{"compound": "the fifth transition state in the aqueous cleavage of the Si-Si bond of SiHF2-SiH3 (a cluster model of silicon) by NH2O⁻", "system": "3 further explicit waters, etchant at 1 mol/L, associative path; at this point: H transfer", "method": "ωB97M-V/SMD//B3LYP-D4", "IAO net charge q(Si) of the central atom [e]": 1.72, "charge of the departing Si atom in the intrinsic atomic orbital basis [e]": -0.06}
{"compound": "the reaction Hf(NH2)Br2* → Hf(HBr)(NH)Br* on Hf/N-terminated HfN(100)", "method": "r2SCAN+rVV10//rev-vdW-DF2", "remark": "the same calculation in rev-vdW-DF2 missed its lab check; the path's real top is probably higher; probably too high; only an estimate, as no saddle converged", "Ea from the adsorbed reactant [eV]": 2.50}
{"compound": "clean Si0.5Ge0.5(001)-(2×1) surface of a layer commensurate with the silicon lattice (−2.0% in-plane strain)", "system": "reaction PH3(g) → PH2* + H* (dissociative adsorption; PH2 goes to the Si atom and H to the Ge atom) at the two atoms of one dimer (bare Si and bare Ge), lateral cell area of 2.36 nm²", "method": "r2SCAN+rVV10", "remark": "one random arrangement of the alloy", "P-Si internuclear distance across the new bond in the optimized product structure [Å]": 2.27, "H-Ge internuclear distance across the new bond in the optimized product structure [Å]": 1.53}
{"compound": "reaction Ru(C6H6)(chd)* → Ru(chd)* + C6H6* on Ru(10-15) precovered with 1.2 chd per nm²", "system": "1.69 nm² cell, chd: 1,3-cyclohexadiene", "method": "harmonic transition-state theory on optB88-vdW//rev-vdW-DF2", "remark": "the same calculation in rev-vdW-DF2 missed its lab check on clean surfaces' barriers; DFT didn't follow the whole path; may be too fast, as any rise to the separated fragments isn't counted", "log10 of the probability of reaction per impinging gas molecule at 300 °C, provided the layer does not block it": 0.0}